Computed values

bare Mo(110) surface, O atom (bonded to C, and to 2 Mo of the surface) of intact adsorbed RuCpEt(CO)2, coverage 0.89 × 10¹⁴ cm⁻² by PBEsol ΔSCF on r2SCAN+rVV10 geometries (remark: its lab check passed, but had no case like this) => oxygen 1s electron binding energy below the Fermi level after calibration against a single experimental peak 531.60 eV
Y3Pd2Si3 (Cmcm), relaxed using the r2SCAN functional, a the shortest axis and c the longest by HSE06 + Boltzmann transport with a constant mean free path (remark: the same calculation in r2SCAN missed its lab check; so anisotropic that a polycrystal's value can lie far from the mean) => Hall carrier density at 295 K from the absolute value of the average Hall coefficient 1.09 ×10²² cm⁻³, Hall mobility per nm of mean free path at 295 K 1.71 cm²/Vs
nitrogen–phosphorus neutral-atom pair in isolation, most stable electronic state found, E = 0 for the dissociated atoms by scalar-relativistic CCSD(T) (remark: not checked against measurements) => interaction potential at an internuclear distance of 0.1 Å 7978.4 eV, interaction potential at an internuclear distance of 0.125 Å 5608.2 eV, interaction potential at an internuclear distance of 0.15 Å 4152.7 eV, interaction potential at an internuclear distance of 0.2 Å 2517.3 eV, interaction potential at an internuclear distance of 0.25 Å 1633.1 eV, interaction potential at an internuclear distance of 0.3 Å 1094.2 eV
Ca-substituted polar orthorhombic HfO2 with Ca on 3.12% of cation sites and 1.56% of the O sites vacant to compensate it, zero external stress, one Hf31CaO63 SQS supercell, one domain, index 1 for the long axis and 3 for the polar axis, pointing along P relative to fluorite by DFT-HSE06 (remark: not checked against measurements) => piezoelectric tensor component e33 -1.17 C m⁻², piezoelectric tensor component e31 -1.64 C m⁻², piezoelectric tensor component e32 -1.38 C m⁻², piezoelectric tensor component e15 -0.28 C m⁻², piezoelectric tensor component e24 0.49 C m⁻²
gaseous RuO2F, name: fluorodioxoruthenium by B2GP-PLYP-D3(BJ)//ωB97X-D3(BJ) (remark: not checked against measurements; the double hybrid and the other functionals disagree; a ground state's spin is unsure; spin-contaminated) => IE_ad 12.01 eV
diamond cubic Si (Fd-3m), interstitial Fe, neutral, 2 unpaired electrons, 1e20 defects/cm³ by PBEsol (partly with r2SCAN force constants) + T-matrix and Boltzmann transport (remark: the same calculation in r2SCAN missed its lab check; leaves out scattering by the defect's spin or reorientation; from a small supercell, whose images affect the defect strongly) => lattice thermal conductivity κ_L at room temperature for a boundary mean free path of 20 nm 12.2 W/mK, lattice thermal conductivity κ_L at room temperature for a boundary mean free path of 100 nm 23.0 W/mK, lattice thermal conductivity κ_L at room temperature for a boundary mean free path of 1000 nm 38.5 W/mK
gas-phase dissociation MoO2Cl(OMe) → MoOCl(OMe) + O by ωB97M-V//ωB97X-D3(BJ) (remark: not checked against measurements; unsure, as CCSD(T) disagrees) => 0 K bond dissociation energy 6.03 eV
5-layer stack of WSe2 in AbA CaC BcB AbA BaB stacking, sites labeled bottom to top, uppercase for anions and lowercase for cations by DFT (LDA) (remark: not checked against measurements; the LDA lacks long-range dispersion) => areal binding energy per interlayer interface 12.69 meV/Å²
a-WO3 surface (4.1 OH nm⁻²) representing the native oxide of tungsten, reaction O-H* + MoO2Cl2 → O-MoO2Cl* + HCl at a full inhibitor layer of bis(dimethylamino)dimethylsilane (bound by SiMe2(NMe2)2 + 2 H* → SiC4H13N* + C2H7N; 2.0 per nm²), less one molecule per cell,, cell footprint 1.46 nm² by optB88-vdW//r2SCAN+rVV10 (remark: not checked against measurements; from a constrained structure, not a true saddle; one patch of a glass that a learned potential made) => transition-state level, with the zero of energy at the separated reactants -0.87 eV, reaction barrier from the adsorbed state 0.49 eV, ΔE_TS, inhibited minus uninhibited surface, each at its best site -0.59 eV
one N atom replacing one O atom in amorphous In-Ga oxide (In:Ga atomic ratio 1:1), original O-site coordination: 1 Ga + 2 In at 1.83, 2.09 and 2.10 Å, respectively by DFT-r2SCAN (remark: a learned potential made the glass; not checked against measurements, and a related check on crystals missed; the RPA puts such levels lower in energy; one site in one model; includes a lasting rearrangement of the glass) => (+/−) CTL below the CBM 0.88 eV
non-crystalline HfO2 layer over a non-crystalline InGaZnO4 underlayer, O atom (bonded to 1 H at 0.97 Å, 1 Zn at 2.03 Å and 2 In at 2.12 to 2.33 Å; bonded to the added H; 5.4 Å into the amorphous InGaZnO4 from the interface) at Al on Ga's site with added H (charge +1; 6.1 Å into the amorphous InGaZnO4 from the interface) in a stack by HSE06 ΔSCF (remark: atoms' shifts narrowly missed their lab check; one small model of the interface) => O 1s chemical shift from the average binding energy in the bulk-like region of the amorphous InGaZnO4 in the absence of the defect 2.12 eV
the aqueous cleavage of the Si-O bond of Si(OH)2F-OSi(OH)3 (a cluster model of SiO2) by acid hydrolysis with H3O⁺, 3 further explicit waters, etchant at 1 mol/L, associative path by ωB97M-V/SMD//B3LYP-D4 (remark: this method missed its lab check; probably too high, as the hydronium must stay beside the bond) => electronic energy of the adduct (third intermediate) referenced to the infinitely separated reactants -8.5 kJ/mol, electronic energy ΔE of transition state 4 (Si–O bond rupture) referenced to the free reactants -7.2 kJ/mol, E_el(product complex) − E_el(separated reactants) -34.5 kJ/mol
gas-phase bond fission of GaF3(CO) yielding GaF2(CO) + F by CCSD(T)//ωB97X-D3(BJ) (remark: not checked against measurements) => 0 K bond dissociation energy 5.56 eV
monoclinic hafnium oxide, Cr_Hf, q = -1, S = 3/2, approximately C1 symmetry by r2SCAN on HSE06 geometries => integrated spin density summed over all Cr sites 2.85 electrons, integrated spin density summed over all Hf sites 0.03 electrons, integrated spin density summed over all O sites 0.12 electrons
pristine Ru(0001), reaction FC6H4NH2 → C6H5FN* + H* (by C-H scission), cell footprint 1.01 nm² by optB88-vdW//r2SCAN+rVV10 (remark: r2SCAN+rVV10 missed its lab check on barriers) => reaction barrier from the adsorbed state 0.94 eV, transition-state level, with the zero of energy at the separated reactants -1.68 eV
amorphous indium gallium zinc oxide with an atomic ratio of In:Ga:Zn = 1:3:2, Ga atom (neighbours O at 1.85, 1.86, 1.87 and 1.91 Å; nearest metal Zn at 2.88 Å; 2.62 Å from the defect) at an O vacancy (charge +2; the missing O was bonded to 3 Ga; nearest metals Ga at 2.3 Å, Ga at 2.6 Å, Ga at 2.8 Å, Ga at 2.8 Å and Zn at 2.9 Å) by LAK ΔSCF on r2SCAN geometries (remark: not checked against measurements; a learned potential made the glass; without the cell's charged background, about 0.2 eV higher per unit of positive charge) => Ga 2p core-level binding energy shift relative to the Ga average in the defect-free film 0.39 eV
reaction CH3* + O* → CH2* + OH* on the Pt(111) surface by harmonic transition-state theory on RPBE//rev-vdW-DF2 => log10 of the forward rate constant in site⁻¹ s⁻¹ at 200 °C and unit coverages -2.9, log10 of the forward rate constant in site⁻¹ s⁻¹ at 300 °C and unit coverages -0.2, log10 of the forward rate constant in site⁻¹ s⁻¹ at 400 °C and unit coverages 1.6, lg(k_rev/s⁻¹) at 300 °C, site-normalised, unit coverages 2.1
gas-phase dissociation TiCp2Me2⁻ → TiCp2Me⁻ + CH3 by ωB97M-V//ωB97X-D3(BJ) (remark: not checked against measurements) => fragmentation energy at 0 K 2.15 eV
CH3CCH* → CH3CC* + H* on Rh(111) by optB88-vdW//rev-vdW-DF2 (remark: the same calculation in rev-vdW-DF2 missed its lab check) => E_a from the adsorbed reactant 1.09 eV, transition-state energy referenced to the vapour-phase reactant -1.62 eV
amorphous indium gallium zinc oxide with an atomic ratio of In:Ga:Zn = 2:1:1, Zn atom (bonded to 4 O at 1.89 to 2.07 Å), pristine, quenched model 2 by HSE06 on r2SCAN geometries (remark: such values missed their lab check; a learned potential made the glass) => C_Q(⁶⁷Zn) -15.3 MHz
the gas-phase dissociation SiH3(NSi2H6)⁻ → SiH2(NSi2H6)⁻ + H by ωB97M-V//ωB97X-D3(BJ) (remark: not checked against measurements; the ion is at best metastable) => fragmentation energy at 0 K 1.36 eV
gaseous Si(NMe2)3(NEtMe), name: tris(dimethylamino)(ethylmethylamino)silane by ωB97X-D3(BJ) => vibrational zero-point energy 9.890 eV
bond cleavage in TaBr3* yielding TaBr2* + Br* on ε-TaN(10-11) terminated by N atoms by r2SCAN+rVV10//rev-vdW-DF2 (remark: the same calculation in rev-vdW-DF2 missed its lab check) => E_a from the adsorbed reactant 0.18 eV
a bilayer of WSSe (Se-W-S from the bottom) on MoSe2 in AbA CbC stacking, sites lettered from the bottom, anions in capitals, strained to a common lattice by rev-vdW-DF2 (remark: not checked against measurements; sensitive to the choice of valence shells) => stacking energy relative to AbA BaB 27.53 meV per unit cell, interlayer distance between facing atomic planes 3.313 angstrom
gas-phase bond fission of TeOF yielding TeO + F by PBE0-D3(BJ)//ωB97X-D3(BJ) (remark: not checked against measurements) => 0 K bond dissociation energy 3.60 eV
sulfur–selenium neutral-atom pair in isolation, lowest electronic state identified by scalar-relativistic r2SCAN => highest occupied orbital eigenvalue ε_H at 1.1 Å -3.52 eV, highest occupied orbital eigenvalue ε_H at 1.2 Å -3.70 eV, highest occupied orbital eigenvalue ε_H at 1.3 Å -3.95 eV, highest occupied orbital eigenvalue ε_H at 1.4 Å -4.24 eV, highest occupied orbital eigenvalue ε_H at 1.5 Å -4.55 eV, highest occupied orbital eigenvalue ε_H at 1.6 Å -4.87 eV
the gas-phase ligand exchange ZrF4 + AlH3 → ZrHF3 + AlH2F by collision-limit rate theory on r2SCAN-D4//ωB97X-D3(BJ) (remark: not checked against measurements; no saddle was found, and the real rate may be far lower; the pair may be trapped as a complex) => upper-bound log₁₀[k_∞(100 °C)/(cm³ molec⁻¹ s⁻¹)] -13.3, upper-bound log₁₀[k_∞(200 °C)/(cm³ molec⁻¹ s⁻¹)] -12.2, upper-bound log₁₀[k_∞(300 °C)/(cm³ molec⁻¹ s⁻¹)] -11.4, upper-bound log₁₀[k_∞(400 °C)/(cm³ molec⁻¹ s⁻¹)] -10.9
the reaction CH3CCH* → CH3CC* + H* on Ir(111) by rev-vdW-DF2 (remark: not checked against measurements) => energy of reaction with all species adsorbed separately 0.49 eV
C on S's site in free-standing monolayer GaS by DFT-HSE06 (remark: not checked against measurements) => formation energy when neutral (from graphite and α-S) 4.48 eV
AlN(10-10) fully covered with Al-NH2 and N-H groups (one NH2 per top Al, one H per top N), Al atom (in C2H5Al; bonded to C, and to 3 N of the surface) of the adsorbed product of the step N-H* + N-AlEt2* → (N)2AlEt* + C2H6 (earlier: AlEt3 monomer binds at N-H and loses Et as C2H6), coverage 1.08 × 10¹⁴ cm⁻² by r2SCAN ΔSCF on r2SCAN+rVV10 geometries (remark: its lab check passed, but had no case like this; its calibration, in a metal, may not carry over; the product may have lower forms) => BE(Al 2p3/2) relative to E_vac of the surface prior to adsorption (single-line experimental calibration) 77.47 eV
Hf0.5Zr0.5O2 in the polar orthorhombic Pca2_1 structure with La replacing 6.25% and Ce replacing 3.12% of the cations, charge-balanced by vacancies on 1.56% of the O sites, cell and ions relaxed to zero stress, single Zr15Hf14La2CeO63 SQS cell by r2SCAN+rVV10 => effective coordination number (ECN) of La 6.7, average first-shell bond length of La 2.397 angstrom, effective coordination number (ECN) of Hf 6.6, average first-shell bond length of Hf 2.130 angstrom, effective coordination number (ECN) of Zr 6.6, average first-shell bond length of Zr 2.146 angstrom
gaseous AlMeI2⁻, doublet, anion of: diiodo(methyl)aluminium by ωB97X-D3(BJ) => Al–C interatomic distance 1.987 angstrom, distance between the central Al atom and a coordinating I atom 2.602 angstrom, C–Al–I valence angle 107 deg, θ(I–Al–I) 107 deg